First-principles data

Formula, Symmetry, System, Method, Result
HgAu4Ge2S7, "Cc, monoclinic", -, DFT (r2SCAN), formation energy -0.15 eV/atom
(110) double perovskite barium manganese tungstate surface, -, on: anion, r2SCAN+U, adsorption energy of H on an anion -0.03 eV